Simulation summary

Crystal	Symmetry	Method	Result
FeRu2Al3	P4/mmm	r2SCAN	mean Bader basin volume (Fe) 16.1 Å³; mean Bader basin volume (Ru) 22.9 Å³; mean Bader basin volume (Al) 5.8 Å³
Mn3Ir	P4/mmm	r2SCAN	resistivity times mean free path along worst axis 18.6 ×10⁻¹⁶ Ω m²; spin polarisation of current -18 %
LiMn4O8	P2_12_12_1	r2SCAN+U	mean Bader charge (Li) 0.91 e; mean Bader charge (Mn) 1.94 e; mean Bader charge (O) -1.09 e
FeRhO4	P2_1/c	HSE06	calculated gap of one spin 2.45 eV